Computed values

r2SCAN+rVV10 gives a Mo atom (in F5Mo; bonded to 5 F, and to O of the surface) of reacted MoF6 (split into F5Mo (on O and Ti) and F (on Ti)) on clean anatase TiO2(101) (adsorbed at a surface density of 0.86 × 10¹⁴ per cm²) (remark: other products may be lower) a distance from Mo to its nearest bonded F neighbour of 1.81 Å, a distance from Mo to its farthest bonded F neighbor of 1.98 Å, a Mo(adsorbate)-O(surface) bond distance of 1.73 Å and a vertical offset Δz from the highest non-H atom of the pre-adsorption surface of 1.9 Å.